DFT results

With r²SCAN+U, we obtain for B2NiO6V (space group #2) (at T = 600 K) a lattice contribution to the thermal conductivity along a within one grain of size 100 nm of 6.1 W m-1 K-1, a b-axis lattice thermal conductivity of a single 100 nm grain of 6.2 W m-1 K-1 and a c-axis lattice thermal conductivity of a single 100 nm grain of 4.8 W m-1 K-1.